ordered Hf0.5Ti0.5C (space group R-3m), dilute Lu impurity; r²SCAN; solution enthalpy ΔH_sol of lutetium -0.62 eV; dissolution energy of lutetium at saturation 0.40 eV; volume change per Lu solute atom 2.6 Å^3